Formula	Symmetry	Case	Method	Remark	Result	experiment
quaternary Heusler CoFeCrGe	No. 216	+1.6% equibiaxial strain in (001)	SCAN+rVV10	doubtful	computed Eg 0.0 eV	-
Sn5S2Te3	R-3m	-	r2SCAN	-	V/N 29 Å³ per atom	-
Ta7BaO9	No. 123	-	HSE06	-	formation energy from the elements -2.4 eV/atom	-
SnSe	No. 11	-	rVV10	-	computed minimum direct band gap 0.585 eV	SnSe (Pnma): smallest direct gap 1.3 eV (bulk)
MgZnGe	P63/mmc	-	r2SCAN	-	density of states within about 0.2 eV of the Fermi energy 0.117 states/eV per atom	-
C5N4	No. 161	at a pressure of 2 GPa	rev-vdW-DF2	-	conduction-band effective mass 1.78 m_0	-
Bi4In2CuNi	No. 156	-	PET-OMat-S (machine-learned potential)	-	GH 14.06 GPa; Hill-averaged Young's modulus 38.66 GPa; C11 69.28 GPa; C12 40.08 GPa; C13 44.14 GPa; C33 69.13 GPa	-
MnFe4Pt2Ni	P2/m	P2/m order	PBEsol	doubtful: it relaxed to a cell whose proportions differ from the given one's by over 8%	magnetic moment 1.8 μ_B/atom	-
Ti2SnSSe5	P3m1	-	LDA	-	density of states within about 0.2 eV of the Fermi energy 0.242 states/eV per atom	-
Be2Mg3Se4Te	No. 44	-	r2SCAN	-	computed minimum direct band gap 2.109 eV	-
ordered Mg0.125Cd0.875S0.625Se0.375	No. 156	-	r2SCAN	-	V/N 26 Å³ per atom	-
Ta5C4N	No. 166	-	r2SCAN	-	density ρ 14.55 g/cc; average nearest-neighbor distance 2.210 angstrom; lattice parameter a 3.146 angstrom; mean Ta-site bond distance (CN = 6) 2.226 angstrom	-
FeSr2BaO5	No. 71	antiferromagnetic order between adjacent (110) planes	HSE06	doubtful	magnetic moment 0.0 μ_B/atom	-
rock-salt TaC	Fm-3m	+1.6% uniaxial strain along [110]	MACE-MPA-0 (machine-learned potential)	-	energy relative to the unstrained structure 4.396 meV atom⁻¹; applied uniaxial stress (σ > 0 for tension) 7.848 GPa	-
PtRh4	I4/m	-	PBEsol	-	C33 457.0 GPa; C44 194.0 GPa; ν (Hill average) 0.270; longitudinal acoustic velocity (polycrystalline average) 5.908 km/s; transverse elastic wave velocity in the polycrystal 3.318 km/s; elastic-constant Debye temperature TD 458.3 K	-
Ga4BN4As	No. 160	at a pressure of 1 GPa	MS1	-	density of states within about 0.2 eV of the Fermi energy 0.111 states/eV per atom	-
CuSrBaO2F2	No. 63	-	PBEsol	-	elastic-constant Debye temperature TD 369.8 K	-
PbSnCd2PAs3	No. 1	-	SCAN+rVV10	-	V/N 28 Å³ per atom	-
ordered In1.5Al0.5NSb	No. 38	-	r2SCAN	-	V/N 23 Å³ per atom	-
MgGeO3	No. 11	under uniaxial strain of +3% in the [010] direction, other dimensions fixed	MACE-MPA-0+D3(BJ) (machine-learned potential)	-	energy relative to the unstrained structure 8.735 meV atom⁻¹; applied uniaxial stress (σ > 0 for tension) 7.448 GPa	-
TiLi2Ag2S4	No. 121	under uniaxial strain of +2% in the [001] direction, other dimensions fixed	PBEsol	-	median energy of optical transitions 4.073 eV; energy relative to the unstrained structure 1.307 meV atom⁻¹; applied uniaxial stress (σ > 0 for tension) 1.186 GPa	-
RhK2CsO2	No. 139	-	mBJ	-	magnetic moment 0.3 μ_B/atom	-
ordered IrSbTe0.25S0.75	No. 146	-	PBEsol	-	V/N 19 Å³ per atom	-
PdCaO3	No. 186	-	PBEsol+DMFT	-	computed Eg 2.7 eV	-